Calculated properties

Compound & Space group & System & Theory & Result \\
\hline
Mg-Ir-Bi compound Mg6IrBi2 & #157 & cobalt on the iridium site, 1 in 6 & DFT (PBEsol) & density of states within about 0.4 eV of the Fermi level 0.357 states/eV per atom; spin polarisation near the Fermi level -3.29 %; largest spin moment on one atom 0.627 μB \\
La-Y-Bi compound LaYBi2 & #166 & - & TM & density of states within about 0.4 eV of the Fermi level 0.183 states/eV per atom \\
HfTiGaC & P-3m1 & Si substituting for C (next to 6 Ti), 1 in 8 & r2SCAN+D3(BJ)-ATM & density of states within about 0.4 eV of the Fermi level 0.359 states/eV per atom \\
Sr-Pd-Ag compound Sr3Pd7Ag2 & #12 & gold on the silver site, 1 in 6 & DFT (PBEsol) & density of states within about 0.4 eV of the Fermi level 0.446 states/eV per atom \\
ordered Ba0.5Sr0.125Ca0.375 & #123 & zirconium on the strontium site, 1 in 4 & rMGGAC & density of states within about 0.4 eV of the Fermi level 1.579 states/eV per atom \\
TaNbWSi6 (tantalum niobium tungsten silicide) & #42 & neutral silicon vacancy (next to 3 Nb, 5 Si, 1 Ta and 1 W), 27-atom cell & r2SCAN meta-GGA & density of states within about 0.4 eV of the Fermi level 0.362 states/eV per atom \\
Sc-Ni-Zn compound ScNi2Zn & #123 & neutral scandium vacancy, 32-atom cell & OFR2 & density of states within about 0.4 eV of the Fermi level 0.482 states/eV per atom \\
W2TiMoS8 (tungsten titanium molybdenum sulfide) & #25 & arsenic on the sulfur site (next to 2 Mo and 1 W), 1 in 32 & GFN1-xTB (tight binding) & density of states within about 0.4 eV of the Fermi level 0.559 states/eV per atom \\
Mg-Cu-Zn compound MgCu2Zn4 & #139 & indium on the magnesium site, 1 in 4 & r2SCAN meta-GGA & density of states within about 0.4 eV of the Fermi level 0.289 states/eV per atom \\
Sc2TiGa9 & P4/mmm & neutral Sc interstitial, 24-atom cell & r2SCAN+D3(BJ) & density of states within about 0.4 eV of the Fermi level 0.370 states/eV per atom \\
Cu-Sn compound Cu3Sn & #194 & nickel on the tin site, 1 in 6 & HSE06 hybrid DFT & density of states within about 0.4 eV of the Fermi level 0.248 states/eV per atom \\
face-centered cubic zirconium & - & - & MS-PBEl & density of states within about 0.4 eV of the Fermi level 1.458 states/eV per atom \\
Ru4IrNiAl6 & P4mm & neutral Al vacancy (site 5 of 6), 48-atom cell & r2SCAN meta-GGA & density of states within about 0.4 eV of the Fermi level 0.579 states/eV per atom \\
Nb-Au-Zn compound NbAu2Zn3 & #123 & neutral niobium vacancy, 24-atom cell & r2SCAN meta-GGA & density of states within about 0.4 eV of the Fermi level 0.442 states/eV per atom \\
Sc6InGa & P4/mmm & Li substituting for Ga, 1 in 4 & r2SCAN meta-GGA & density of states within about 0.4 eV of the Fermi level 1.355 states/eV per atom \\
Sr2ZnGa3Al4 & P-4m2 & neutral Sr vacancy, 40-atom cell & HSE06 hybrid DFT & density of states within about 0.4 eV of the Fermi level 0.245 states/eV per atom \\